According to SevenNet-0 (machine-learned potential), orthorhombic Cu2SeSO8 (Amm2) (remark: doubtful: the cell and its end members may not have kept one structure) has an energy of mixing from CuSeO4 and CuSO4 in the Cmcm structure of 4.255 meV/atom.